First-principles data

[r2SCAN] In2AlN2As (P3m1): wavenumber of the lowest-lying optical phonon at the Brillouin zone centre (negative if imaginary) = 26.06 cm⁻¹
[GFN1-xTB (tight binding)] InAlP2 (I-42d), +1.5% biaxial strain in the (001) plane: wavenumber of the lowest-lying optical phonon at the Brillouin zone centre (negative if imaginary) = 72.13 cm⁻¹